DFT (r2SCAN) gives Cu8Ga (#139) a width of the photon-energy range with hyperbolic dispersion of 0.00 eV and a ⟨ε2^inter⟩ (800–2500 nm) of 19. DFT (r2SCAN) gives LuIn2Sn (#123) a width of the photon-energy range with hyperbolic dispersion of 0.00 eV and a ⟨ε2^inter⟩ (800–2500 nm) of 49.